Calculated properties

When ScOI (scandium oxyiodide) (space group C2/m) (-1% biaxial strain in the (100) plane) is calculated with r2SCAN+D3(BJ), the orientationally averaged effective hole mass (harmonic average) is 0.691 m0, the energy relative to the unstrained structure is 2.252 meV/atom and the mean in-plane stress σ∥ (positive = tensile) is -1.652 GPa.

When S9 Sb2 Si3 (space group P63/m) (+2% biaxial strain in the (0001) plane) is calculated with r2SCAN+D3(BJ), the orientationally averaged effective hole mass (harmonic average) is 2.023 m0, the energy relative to the unstrained structure is 3.154 meV/atom and the mean in-plane stress σ∥ (positive = tensile) is 0.999 GPa.

When Cu1 P1 S1 Si1 (space group R3m) is calculated with DFT-LDA (remark: doubtful: the gap is so narrow that the bands may be crossed or inverted), the calculated energy band gap is 0.06 eV.

We ran HSE06+D3 on C10H10Cl2CdN6O2 (space group P-1) (+2.4% biaxial strain in the (001) plane, other dimensions held) and found that its average nearest-neighbor distance ⟨dNN⟩ is 1.280 Å, its min. H–1NN distance is 1.008 Å and its d_max from H to its first coordination shell is 1.084 Å.

We ran PET-MAD-S 1.6 (machine-learned potential) on Cu5 Pt1 Ta1 Ti1 (space group Pmm2) and found that its V/N is 13.6 Å^3/atom.

When a free-standing 2D crystal of Sb1 Sc1 Se3 (+0.8% biaxial strain in its plane) is calculated with r2SCAN meta-GGA, the electron effective mass is 0.26 m0.

We ran r2SCAN meta-GGA on ordered Mg0.8Hg0.2Te (space group R-3m) (at 1 GPa) and found that its change in cell volume is -1.864 %.

When Be3 Mg1 Se4 (space group P-43m) (+1.5% biaxial strain in the (001) plane) is calculated with HSE06 hybrid DFT, the electron effective mass is 0.41 m0.